First-principles data

With r²SCAN+rVV10, we obtain for In(101) on PrPt2(111) a separation work of 2.26 J/m^2, a closest atomic contact across the interface of 2.78 Å and a contact potential difference of -0.0640 eV.